Crystal, Space group, System, Theory, Remark, Result
the reaction N2H4* → NH2NH* + H* on Mo(110) precovered with 1.1 C6H6 per nm², -, 1.75 nm² cell, harmonic transition-state theory on rev-vdW-DF2, this method missed its lab check on clean surfaces' barriers, "log10 of the forward rate constant in s⁻¹ (200 °C) 9.6; log10 of the forward rate constant in s⁻¹ (300 °C) 10.1; log10 of the forward rate constant in s⁻¹ (400 °C) 10.5; log10 of the backward rate constant in s⁻¹ (300 °C, per site at unit coverages) -2.8"
W, #223, Zn at an interstitial site (Zn_{i}), RPBE on r²SCAN geometries, not checked against measurements, solution energy (against bulk Zn) 6.63 eV
interstitial O defect in the near-interface region of a SiO2/4H-SiC(11-20) stack, -, "1.1 Å into the 4H-SiC from interface 2, bonded to 2 Si at charge 0, bonded to 2 Si at charge -2", HSE, one site in one model; its rebonding leaves an atom further out short of a bond; its depth differs with its charge, "net spin moment (charge state -1) 1 μB; length of the O atom's shortest bond, to Si (charge state -1) 1.619 Å; intrinsic atomic orbital (IAO) charge of the O atom (charge state -1) -0.91 e; largest Hirshfeld spin of one atom, on C (charge state -1) 0.57 μB"
clean In0.5Ga0.5As(110) surface, -, "recoil ejection of Ga from the surface, kick along the outward normal to the Ga atom, which has 3 Ga-As bonds to the surface and lies 0.84 Å below the highest atom, 1.46 nm² cell at 0 K", r²SCAN molecular dynamics, not checked against measurements, outward kinetic energy left to the Ga once it has escaped (estimated after a recoil of 6.373 eV) 0.00 eV; outward kinetic energy left to the Ga once it has escaped (estimated after a recoil of 6.724 eV) 0.38 eV; outward kinetic energy left to the Ga once it has escaped (estimated after a recoil of 8.49 eV) 2.19 eV
reaction HfCp(NH)Cl2* → HfCpNCl2* + H* on Hf/N-terminated HfN(100), -, -, rev-vdW-DF2, "the barrier may be too low, as DFT didn't follow the whole path", N-H distance in the transition state (breaking bond) 1.37 Å; magnitude of the transition state's imaginary frequency (rigid slab) 1301 cm-1; net Bader charge on the adsorbate in the transition state -1.51 e; zero-point correction to the forward barrier -0.11 eV
LiF(100), -, "ligand transfer F* + SOCl2 → Cl* + SOFCl, which hands Cl to a top Li atom (originally bonded to 5 F), 1.18 nm² cell", transition-state theory on RPBE//r²SCAN+rVV10, r2SCAN+rVV10 missed its lab check on barriers; a lower path may exist, "log10 of the rate of crossing the barrier in s⁻¹ (from the gas at 1 Torr, per free site, 150 °C) -16.0; log10 of the rate of crossing the barrier in s⁻¹ (from the gas at 1 Torr, per free site, 250 °C) -12.9; log10 of the rate of crossing the barrier in s⁻¹ (from the gas at 1 Torr, per free site, 350 °C) -10.7"
EI fragmentation Ga(SiCl3)Cl2 + e⁻ → [SiCl3]⁺ + GaCl2 + 2e⁻ (gas phase), -, -, CCSD(T)//ωB97X-D3(BJ), not checked against measurements, thermochemical threshold energy at 0 K 10.75 eV
zinc-blende CdTe, #216, "Mo on the Cd site (Mo_{Cd}), net spin 2 μB at charge +2 and 3 μB at charge +1", HSE, -, mass-weighted displacement ΔQ between the charge states (+2/+1) 6.35 amu^½ Å; largest displacement of an atom between the charge states (+2/+1) 0.24 Å
aqueous cleavage of the Si-Si bond of SiH(OSiH3)2-SiH3 (a cluster model of silicon's native oxide) by F⁻ with NH4⁺, -, "3 further explicit waters, etchant at 1 mol/L, its parts already together, associative path", ωB97M-V/SMD//B3LYP-D4, this method missed its lab check, electronic energy of the reactant complex relative to the separated reactants -42.4 kJ/mol; electronic energy of the first transition state relative to the separated reactants (Si-F forms) -31.6 kJ/mol; electronic energy of the first intermediate relative to the separated reactants (adduct) -51.4 kJ/mol; electronic energy of the second transition state relative to the separated reactants (Si-Si breaks) -12.5 kJ/mol; electronic energy of the second intermediate relative to the separated reactants (with the bond broken and a new group on the center) -25.6 kJ/mol; electronic energy of the third transition state relative to the separated reactants (2 H transfers) 4.7 kJ/mol
the reaction Me-amd* → CH3NC(CH3)NCH2* + H* on Al-terminated NiAl(100), -, "Me-amd: N,N'-dimethylacetamidinate", rev-vdW-DF2, this method missed its lab check, activation barrier from the adsorbed reactant 0.69 eV
"initially bare ZrN(100), after replacing 1.2 N per nm² by 3 Cl each", -, 0.84 nm² cell, rev-vdW-DF2//r²SCAN+rVV10, -, work function 4.74 eV; change in work function from the unmodified surface 2.02 eV
reaction 1/3 [CuCl]3(g) + 1/2 CH3CH(CH3)OH(g) → Cu(s) + 1/2 CH3C(CH3)O(g) + HCl(g), -, -, rev-vdW-DF2, "this method missed its lab check, putting depositions too far uphill", electronic reaction energy 0.13 eV; reaction free energy with each gas at 1 bar (200 °C) -0.40 eV; reaction free energy with each gas at 1 bar (300 °C) -0.49 eV; reaction free energy with each gas at 1 bar (400 °C) -0.58 eV